Computed values

cubic ZnTe(110) on cubic LiCl(100) by r²SCAN+rVV10 → ideal work of separation 0.18 J/m^2, shortest distance across the interface 3.29 angstrom, interface dipole (ID) -0.06 eV
rhombohedral Al2O3(0001) on trigonal HfS2(0001) by r²SCAN+rVV10 → ideal work of separation 0.42 J/m^2, shortest distance across the interface 2.64 angstrom, interface dipole (ID) 0.37 eV
interface between a-Sm0.8Nb0.2O1.7 and GaN by dielectric-dependent PBE0 (remark: a learned potential made the glass; 4f levels left out) → calculated electronic band gap of the insulating layer 5.307 eV
P3221 SiO2(10-10) on Pnma BaI2(101) by r²SCAN+rVV10 with HSE06 band edges → valence band offset Ev(SiO2) − Ev(BaI2) -2.58 eV, conduction band offset Ec(SiO2) − Ec(BaI2) 1.39 eV
Pd(111)–MgF2(110) interface by r²SCAN+rVV10 (remark: this method failed a lab check: a work of adhesion's change between two substrates) → ideal work of separation 0.60 J/m^2, W_adh (upper limit 2 × metal surface energy) 0.60 J/m^2, contact angle 133 °
NiSi0.5Ge0.5(010)/Si0.5Ge0.5(001) interface with interstitial Cl, at a coverage of 1.62 × 10¹⁴ atoms cm⁻² by hybrid DFT (HSE06) (remark: a lone dopant may differ; an idealized interface; the same calculation in r2SCAN failed its lab check) → energy to transfer the dopant from the Si0.5Ge0.5 interior to the interface -1.50 eV, energy to transfer the dopant from the NiSi0.5Ge0.5 interior to the interface -2.71 eV, solute energy within NiSi0.5Ge0.5 referenced to that within Si0.5Ge0.5 1.21 eV, n-type SBH modulation by the interfacial dopant, relative to the undoped contact -0.21 eV
Cmcm ScGe2(010) on Fm-3m SnTe(110) by r²SCAN+rVV10 (remark: this method failed a lab check: work of separation) → ideal work of separation 1.20 J/m^2
triclinic HfZrO4(101) [baddeleyite (-101)] on orthorhombic BiTaO4(110) by r²SCAN+rVV10 → ideal work of separation 1.65 J/m^2, shortest distance across the interface 2.01 angstrom, interface dipole (ID) -0.03 eV
cubic BN(110) on orthorhombic Y3TaO7(010) by r²SCAN+rVV10 → ideal work of separation 1.20 J/m^2, shortest distance across the interface 1.40 angstrom, interface dipole (ID) 0.58 eV
InxGa1−xP (x = 0.1875)/InxGa1−xP (x = 0.4375) heterojunction on a (001) AlP0.8125Sb0.1875 substrate by HSE06 + SOC → conduction band offset Ec(In0.4375Ga0.5625P) − Ec(In0.1875Ga0.8125P) -0.014 eV, valence band offset Ev(In0.1875Ga0.8125P) − Ev(In0.4375Ga0.5625P) 0.027 eV, calculated energy gap of In0.1875Ga0.8125P 2.007 eV, calculated energy gap of In0.4375Ga0.5625P 2.020 eV
monoclinic MoO2(10-1) on orthorhombic RuAs2(010) by r²SCAN+rVV10 → shortest distance across the interface 1.80 angstrom, interface dipole (ID) 1.39 eV
IrSi(001)/Si(111) contact with Al dopant atoms on interfacial Si sites, at a coverage of 1.3 × 10¹⁴ atoms cm⁻² by hybrid DFT (HSE06) (remark: another sort of site lies lower; the contact is strongly strained; an idealized interface; the same calculation in r2SCAN failed its lab check) → energy with respect to the main interfacial site when replacing Si in the silicon interior 1.60 eV, energy difference ΔE (substitutional site in the 3rd Si atomic plane minus main interfacial site) 1.42 eV, E(Ir site, IrSi atomic layer 3) − E(main interface site) -0.34 eV, E(Si site, 4th atomic layer of IrSi) − E(main interface site) 0.00 eV, energy change on moving the impurity from the main interface site to the Si site in the bulk of IrSi 0.43 eV